Crystal	Symmetry	System	Functional	Calculated energy band gap [eV]	experiment
2H-SnS2	P-3m1	sheet, 4 layers	HSEsol	2.2	SnS2 (P-3m1): band gap 2.27 eV (monolayer)
rutile GeO2	P42/mnm	-	HSE06@PBE	3.3	band gap 4.6 eV (rutile)
wurtzite MgO (10-10)	-	8.6 Å film	DFT (PBEsol)	2.9	bulk MgO (Fm-3m): band gap 7.8 eV (direct)
MgZnO2	P4/mmm	(110) surface, 17.0 Å film	DFT-LDA	1.4	Mg0.5Zn0.5O (alloy): band gap 4.5 eV (film, metastable solid solution)
ZrSnS2Se2	Cm	freestanding sheet, 1 layer	r2SCAN+rVV10	0.0	-
Cd6ZnHgSe8	P1	-	PBE+D3(BJ)	0.4	-
PbSi4C4Sn	R3m	sheet, 1 layer	rev-vdW-DF2	0.0	-
Fe3Ni	-	(111) film, about 8 Å thick	DFT (PBE)	0.0	-